Simulation summary

At the r2SCAN meta-GGA level, Mg-doped Σ3 (111)[11̄0] symmetric tilt grain boundary in bcc W (substituting on the most open W site, one solute atom per 0.70 nm²) (remark: this method missed its lab check) shows a segregation energy from a substitutional site in bulk W (negative if bound) of -0.77 eV.